At the r2SCAN level, an interfacial Ge dangling bond (O₂Ge back-bonds) at the Ge(001)/GeO2 interface, structural model 2 (1.1 Å into the amorphous GeO2 from interface 1, total charge 0, reaction: Ge• + HCl → Ge-Cl + H) (remark: one path at one site in one model; the released atom ends up bonded, not free; may include a change elsewhere in the stack; the start is hardly a minimum; not checked against measurements) shows an energy of the initial state relative to the neutral dangling bond alone and HCl in the gas of 0.43 eV.